Computed values

1. Cu1 Rb1 Te1 in P63/mmc, #194: PBEsol, Reuss's bound at 300 K Reuss bulk modulus at 300 K by PBEsol 27 GPa
2. I2 Pb1 in Pmma, #51: r²SCAN+rVV10 formation energy -0.7 eV/atom; vs experimental value: I2 Pb1 (P-3m1): formation enthalpy = -0.60624 eV/atom (298 K)